DFT results

SnSiO4 [P-6m2] | DFT (PBEsol) (remark: without LO-TO splitting) | ω_max(Γ) 1179 cm^-1
CuLiS [F-43m], at a pressure of 8 GPa | r2SCAN+D3(BJ) | calculated energy band gap 1.83 eV; vs observed: CuLiS (phase not stated): optical gap 2.5 eV (assuming forbidden direct transition, sputtered film, optical transmission and reflection)